crystal; symmetry; system; functional; remark; ¹⁷O isotropic hyperfine coupling constant [MHz]; ¹⁷O dipolar hyperfine coupling T (A∥ = a_iso + 2T) [MHz]
alpha-Al2O3; R-3c; F on O's site next to Hf on Al's site, charge +1, spin 1/2, about C1 symmetry, nucleus: O with 4 Al at 1.83 to 2.01 Å, 3.48 Å from the atom with the most spin; r2SCAN on HSE06 geometries; in a test radical the isotropic part was over 25% off the all-electron value; -19.9; -1.97